DFT results

| Crystal | Functional | Shortest Ir(adsorbate)–Ir(surface) bond length [Å] | Nearest-neighbour C_ads–Ir_surf distance [Å] | d<sub>max</sub>(Ir-C) within the adsorbate [Å] | Longest carbon-carbon bond length in the adsorbate [Å] |
|---|---|---|---|---|---|
| adsorbed Ir(cyclo-CH<sub>2</sub>CHCHCHCHCH) on the (211) facet of iridium | rev-vdW-DF2 | 2.55 | 2.13 | 2.18 | 1.52 |